Ge₇Si₃ (space group R3m, rhombohedral)
functional: SevenNet-l3i5 (machine-learned potential)
lowest optical phonon at the zone centre (negative if imaginary): 48.50 cm⁻¹

MgZn₃O₄ (space group Cm, monoclinic), under biaxial strain of -1.2% in the (100) plane
functional: rigid-ion Morse (force field)
lowest optical phonon at the zone centre (negative if imaginary): 109.3 cm⁻¹

Ga₂PAs (space group P3m1, trigonal)
functional: PBEsol+D3(BJ)
lowest optical phonon at the zone centre (negative if imaginary): 58.39 cm⁻¹

AlB₂N₃ (space group Imm2, orthorhombic), [010]–[001] shear strain: +2.25%
functional: GGA-PBE
lowest optical phonon at the zone centre (negative if imaginary): 352.9 cm⁻¹
mean electronic relative permittivity: 4.783
long-wavelength refractive index (mean over directions): 2.187

In2Ga2SbAs3 (space group Pm)
functional: MACE-MPA-0+D3(BJ) (machine-learned potential)
lowest optical phonon at the zone centre (negative if imaginary): 48.50 cm⁻¹

Ti₅Co₁₁ (space group P4mm, tetragonal)
functional: PET-OMat-S (machine-learned potential)
lowest optical phonon at the zone centre (negative if imaginary): 77.53 cm⁻¹

SnSi₅ (space group Imm2, orthorhombic), at a pressure of 0.5 GPa
functional: GFN1-xTB (tight binding)
lowest optical phonon at the zone centre (negative if imaginary): 72.13 cm⁻¹

titanium(IV) sulfide (space group P3̄m1, trigonal), under biaxial strain of -3% in the (0001) plane
functional: PBE+D3(BJ)
lowest optical phonon at the zone centre (negative if imaginary): 190.3 cm⁻¹

LiCuIn₂Se₄ (space group I4̄, tetragonal), under biaxial strain of -1.2% in the (001) plane
functional: GGA-PBE
lowest optical phonon at the zone centre (negative if imaginary): 57.65 cm⁻¹

InAlPAs (space group P3m1, trigonal), +1.5% strain applied along the [112̄0] axis
functional: PET-MAD-S 1.6 (machine-learned potential)
lowest optical phonon at the zone centre (negative if imaginary): 73.37 cm⁻¹

Ge₃C₅ (space group P4̄3m, cubic)
functional: GGA-PBEsol
lowest optical phonon at the zone centre (negative if imaginary): 223.5 cm⁻¹
mean electronic relative permittivity: 8.428
long-wavelength refractive index (mean over directions): 2.903
birefringence (extraordinary less ordinary index): 0.000

Pb₆SeS₂Te₃ (space group P31m, trigonal), lattice parameters set to Hg₆SeS₂Te₃ values
functional: GGA-PBEsol
lowest optical phonon at the zone centre (negative if imaginary): -46.24 cm⁻¹